Pt2S3Te (P3m1), N substituting for S (site 2 of 3), 1 in 12 by PBE+D3(BJ) => a-axis lattice constant 3.668 angstrom, unit-cell parameter c 9.457 angstrom, mean distance between the dopant and its 3 nearest neighbours 2.205 angstrom, change in cell volume per atom -1.345 %
KNaTe (001) surface (#62), 9.2 Å film by r2SCAN => calculated smallest direct gap 2.351 eV